Simulation summary

When Be<sub>3</sub>Fr<sub>2</sub>S<sub>4</sub> in Ibam is calculated with r2SCAN meta-GGA, the hole effective mass along [010] is 2.1 m₀, the hole eff. mass (a direction) is 2.4 m₀ and the m*<sub>h</sub>,∥c is 3.8 m₀.
When CoAcF<sub>6</sub> in C2/m is calculated with r2SCAN+U, the hole effective mass along [010] is 14 m₀, the effective mass of holes at an angle of 12° to [10−1] is 17 m₀ and the hole effective mass along [101] is 32 m₀.
We ran r2SCAN+rVV10 on C<sub>11</sub>H<sub>13</sub>NO in P2<sub>1</sub> and found that its hole effective mass at 6° from the c axis is 3.1 m₀, its hole effective mass along [010] is 6.6 m₀ and its m<sub>h</sub> at 6° to the (100) plane normal is 7.1 m₀.
We ran r2SCAN+U+rVV10 on V<sub>2</sub>RbCs<sub>3</sub>Br<sub>9</sub> in C2/m and found that its effective mass of holes at an angle of 5° to [101] is 12 m₀ and its effective mass of holes at an angle of 8° to [10−1] is 49 m₀.